r²SCAN predicts that B2 TiPd (Pm-3m) has a D(E) averaged from about 0.2 eV below to about 0.2 eV above EF of 1.471 states/eV per atom and an average vF of 3.662 10⁵ m/s.
PBEsol gives PtCo2 (Fd-3m) (magnetic configuration: parallel) a D(E) averaged from about 0.2 eV below to about 0.2 eV above EF of 1.427 states/eV per atom, a spin polarization ratio near the Fermi energy of -82.69 % and a maximum site-projected spin moment of 1.753 μB.
r²SCAN gives Ag4Si3 (I4mm) (in the Ag4Al3 lattice) (remark: doubtful) a D(E) averaged from about 0.2 eV below to about 0.2 eV above EF of 0.364 states/eV per atom.
optB88-vdW gives CrV2CN2 (I4/mmm) (on the lattice of CrNb2CN2) a D(E) averaged from about 0.2 eV below to about 0.2 eV above EF of 0.649 states/eV per atom, a spin polarization ratio near the Fermi energy of -3.33 % and a maximum site-projected spin moment of 2.011 μB.
HISS gives Hf2Ti2NbN5 (R-3m) (biaxial ε∥ = +2.4%, (0001) plane) a D(E) averaged from about 0.2 eV below to about 0.2 eV above EF of 0.246 states/eV per atom, an energy relative to the unstrained structure of 18.84 meV atom⁻¹ and an avg. in-plane stress (+ = tension) of 11.75 GPa.
PBEsol predicts that VCu3 (P63/mmc) has a D(E) averaged from about 0.2 eV below to about 0.2 eV above EF of 0.887 states/eV per atom and a maximum site-projected spin moment of 1.626 μB.
vdW-DF3-opt1 gives Zr3TaIn2C2 (P3m1) a D(E) averaged from about 0.2 eV below to about 0.2 eV above EF of 0.351 states/eV per atom.
r²SCAN predicts that In3S4 (Cmmm) has a D(E) averaged from about 0.2 eV below to about 0.2 eV above EF of 0.132 states/eV per atom, a Hill shear modulus of 35.30 GPa, a modulus of elasticity (Hill average) of 88.59 GPa, a Poisson's ratio (Hill) of 0.255, a polycrystalline longitudinal elastic wave velocity vl of 4.666 km s⁻¹ and a transverse acoustic velocity vT in polycrystalline form of 2.676 km s⁻¹.
HSE06 predicts that U2NiZnSn2 (P-6m2) has a D(E) averaged from about 0.2 eV below to about 0.2 eV above EF of 0.518 states/eV per atom, a spin polarization ratio near the Fermi energy of 22.93 % and a maximum site-projected spin moment of 2.302 μB.
r²SCAN gives WNi7 (P-6m2) (+1.5% uniaxial deformation along [1-100]) a D(E) averaged from about 0.2 eV below to about 0.2 eV above EF of 0.918 states/eV per atom, an energy relative to the unstrained structure of 1.970 meV atom⁻¹ and an axial stress under uniaxial loading (tensile positive) of 3.948 GPa.
r²SCAN predicts that Ag4Mg5In (P4/mmm) has a D(E) averaged from about 0.2 eV below to about 0.2 eV above EF of 0.271 states/eV per atom.
vdW-DF3-opt2 predicts that La4CoAg2 (C2/m) has a D(E) averaged from about 0.2 eV below to about 0.2 eV above EF of 0.904 states/eV per atom.